When a two-dimensional crystal of Mo₂NbS₃Se₃ (both in-plane lattice constants changed by +0.5%) is calculated with PBE (remark: doubtful), the E_vac − E_F is 5.45 eV.

When Nb₂LiNaO₆ (R3) is calculated with PBE, the m_e* is 1.19 m_0.

We ran HSE06 on a two-dimensional crystal of manganese chloride (MnCl₂) and found that its calculated electronic band gap is 4.75 eV.

We ran CHGNet 0.3.0 (machine-learned potential) on W4GaAlC2 (P-6m2) (+1% uniaxial strain along [0001], other dimensions held) and found that its E_strain is 0.805 meV/atom and its uniaxial stress σ (positive in tension) is 2.103 GPa.

We ran PBEsol on hafnia (HfO₂) (Pca2₁) ([100] axis strained uniaxially by +1.6%) and found that its d_max from O to its first coordination shell is 2.257 angstrom and its ⟨ε_⊥⟩ is -0.392 %.

We ran MACE-MPA-0 (machine-learned potential) on AuTi₃C (Pm3̄m) and found that its G_VRH is 73.23 GPa, its E_VRH is 193.0 GPa, its stiffness matrix element C11 is 296.7 GPa, its stiffness matrix element C12 is 116.5 GPa, its stiffness matrix element C44 is 63.74 GPa and its isotropic Poisson ratio (VRH) is 0.318.

When La3Ag (P63/mmc) (at 1 GPa) is calculated with AM05, the N(E) within ~0.2 eV of E_F is 1.225 states/eV per atom.

When NiPdCoFe (Pmmm) is calculated with PBEsol, the lattice constant a is 3.561 angstrom, the lattice constant b is 3.580 angstrom, the unit-cell parameter c is 3.691 angstrom, the theoretical density is 9.876 g/cm^3, the average distance from each atom to its closest neighbor is 2.525 angstrom and the smallest first-neighbour distance of nickel is 2.525 angstrom.